diamond cubic Si in Fd-3m, cubic, Pt–Zn complex (Pt_Si–Zn_Si), charge -1, spin 1/2, about Cs symmetry, nucleus: Si with 1 Pt at 2.32 Å and 3 Si at 2.35 to 2.39 Å, 2.32 Å from the atom with the most spin, mean of 2 alike / DFT-HSE06 (remark: sensitive to the k-mesh; rough, as it's sensitive to the k-mesh; the isotropic part lacks core polarization) / ²⁹Si A-tensor principal component of least magnitude -17.8 MHz / intermediate-magnitude principal value of the ²⁹Si hyperfine tensor -19.4 MHz / silicon-29 hyperfine interaction along the principal axis of strongest coupling -34.8 MHz